Simulation summary

When sulfur replacing nitrogen (site 1 of 2) in trigonal tantalum niobium nitride (TaNbN) (P31m) (1-in-9 replacement) is calculated with MACE-MPA-0 (machine-learned potential), the substitution energy is 2.03 eV.
We ran GGA-PBE on antimony replacing molybdenum in triclinic tungsten molybdenum selenide (WMoSe₄) (P-1) (1-in-4 replacement) (remark: doubtful: it includes the strain energy of another functional's geometry) and found that its substitution energy is 4.60 eV.
When gallium replacing silicon (site 5 of 5) in tetragonal PbGeSi₁₄ (P-42m) (1-in-28 replacement) is calculated with PET-OMat-S (machine-learned potential), the substitution energy is 0.23 eV.
When bismuth replacing titanium (site 1 of 2) in monoclinic hafnium zirconium titanium sulfide (HfZrTi₂S₈) (Pm) (1-in-4 replacement) is calculated with r²SCAN (remark: doubtful: it includes the strain energy of another functional's geometry), the substitution energy is 4.29 eV.
When chlorine replacing oxygen in tetragonal iridium oxide (IrO₂) (P4₂/mnm) (1-in-16 replacement) is calculated with GGA-PBEsol, the substitution energy is 2.88 eV.
We ran r²SCAN+SOC on yttrium replacing thorium in tetragonal thorium bismuth selenide (ThBiSe) (P4/nmm) (1-in-8 replacement) (remark: doubtful: it includes the strain energy of another functional's geometry) and found that its substitution energy is -0.56 eV.
We ran PET-MAD-S 1.6 (machine-learned potential) on aluminum replacing magnesium in hexagonal intermetallic MgGa₃ (P6₃/mmc) (1-in-6 replacement) and found that its substitution energy is 0.65 eV.
When lead replacing zirconium (site 3 of 3) in monoclinic zirconium titanium nitride (Zr₂TiN₃) (P2/m) (1-in-8 replacement) is calculated with GGA-PBE, the substitution energy is 6.50 eV.
When sulfur replacing nitrogen (next to 6 Zr) in rhombohedral Hf₂Zr₂CN₃ (R3m) (1-in-12 replacement) is calculated with RPBE (remark: doubtful: it includes the strain energy of another functional's geometry), the substitution energy is 1.69 eV.
We ran GGA-PBEsol on copper replacing calcium (site 1 of 3) in trigonal calcium zinc oxide (CaZnO₂) (P3m1) (1-in-12 replacement) and found that its substitution energy is 5.24 eV.
We ran LDA on Se substituting for S in SbSI (Pnma) (1 in 8) (remark: doubtful: it includes the strain energy of another functional's geometry) and found that its substitution energy is 0.25 eV.
When a substitutional silver dopant in hexagonal close-packed Cd (1-in-36 replacement) is calculated with PET-MAD-S 1.6 (machine-learned potential), the substitution energy is -0.08 eV.